DFT results

We ran DFT-PBEsol on a (100)-oriented surface of RuIr5 (Cmmm) (7.6 Å film) and found that its vacuum work function is 5.58 eV. We ran DFT-PBEsol on neutral V_Ba in Ba2ZrMoO6 (I4/mmm) (30-atom cell) and found that its N(E) within ~0.4 eV of E_F is 0.333 states/eV per atom, its DOS spin polarization near E_F is 3.87 %, its net magnetic moment of the simulation cell (spin only) is 0.273 Bohr magnetons and its highest spin magnetic moment among all atomic sites is 0.208 Bohr magnetons. We ran PET-OMat-S (machine-learned potential) on the (010) surface of SrMgAgAl2 (Imm2) (6.8 Å film) and found that its E_surf is 0.75 J/m^2. We ran DFT-HSE06 on a (101)-oriented surface of Ba2TeH2 (I4/mmm) (12.4 Å film) and found that its E_surf is 0.49 J/m^2.